First-principles data

Q: What does HISS give for SrCu2SiS4 in I-42m (biaxially strained by +3.6% in the (001) plane, cell otherwise fixed)?
A: The lowest optical phonon at the zone centre (negative if imaginary) is 30.13 cm⁻¹.

Task: estimate the DFT (r2SCAN) result for Pd3Si in Pm-3m.
Answer: lowest optical phonon at the zone centre (negative if imaginary) -90.55 cm⁻¹

Task: estimate the DFT (r2SCAN) result for wurtzite GaP in P63mc (+0.75% biaxial strain in the (10-10) plane).
Answer: lowest optical phonon at the zone centre (negative if imaginary) 82.87 cm⁻¹, mean electronic relative permittivity 9.248 and long-wavelength refractive index (mean over directions) 3.041
When unstrained GaP (F-43m) is measured, the electronic permittivity is 9.1 (optical dielectric constant). When unstrained GaP (zincblende, F-43m) is measured, the refractive index is 3.36 (300 K).

Q: What does DFT (r2SCAN) give for TiMnRhGe in F-43m (-1.6% isotropic strain within the (001) plane)?
A: The lowest optical phonon at the zone centre (negative if imaginary) is 217.9 cm⁻¹.

Q: What does SevenNet-l3i5 (machine-learned potential) give for ScGa2Al2N5 in R3m?
A: The lowest optical phonon at the zone centre (negative if imaginary) is 64.52 cm⁻¹.

Q: What does rVV10 give for RuOI2 in Immm?
A: The lowest optical phonon at the zone centre (negative if imaginary) is 61.90 cm⁻¹.

Task: estimate the DFT (PBEsol) result for MoAlGe in P3212 (with the lattice vectors of MoSiGe).
Answer: lowest optical phonon at the zone centre (negative if imaginary) 99.50 cm⁻¹

Task: estimate the DFT (PBEsol) result for NbCo2Zn in Fm-3m (+1.2% isotropic strain within the (001) plane).
Answer: lowest optical phonon at the zone centre (negative if imaginary) 197.0 cm⁻¹